Calculations on a surface Co atom (bonded to 9 Co, and to O of the adsorbate; 0.2 Å above the adsorbate-free surface's top heavy atom) beside intact adsorbed iPrOH on adsorbate-free Co (0001) facet (1.19 nm⁻² coverage) with RPBE ΔSCF on r2SCAN+rVV10 geometries (remark: about the mean of a spin-split line) yield a Co 2p3/2 BE shift from the substrate signal of -0.15 eV. With RPBE ΔSCF on r2SCAN+rVV10 geometries, we obtain for a surface Co atom (bonded to 6 Si, and to N of the adsorbate; 0.5 Å below the adsorbate-free surface's top heavy atom; one of 2 alike) beside reacted NF3 (split into N (on Co and Si) and 3 × F (on Si)) on (111)-oriented CoSi2 with a bare surface ending in the atomic planes Si, Co, Si (0.91 nm⁻² coverage) (remark: its lab check passed, but had no case like this; other products may be lower) a Co 2p3/2 BE shift from the substrate signal of -0.37 eV.